When a slab model of the monoclinic Hf₀.₅Zr₀.₅O₂ (001) surface (P21/c, free-standing, 6 cation layers) (Hf and Zr in alternate planes, 2×1 cell, bare, doped with 1 Ca for Hf and 1 O vacancy per 53 Å² cell, dopants in the second cation layer at the face with the lower vacuum level before doping) is calculated with LDA on r2SCAN+rVV10 geometries (remark: not checked against measurements), the energy of solution per Ca ion, rock-salt CaO taken up, monoclinic HfO₂ given off is 0.550 eV per Ca and the doping-induced shift in the vacuum-level offset (high-E_vac side minus low-E_vac side, as assigned before doping) is -0.50 eV.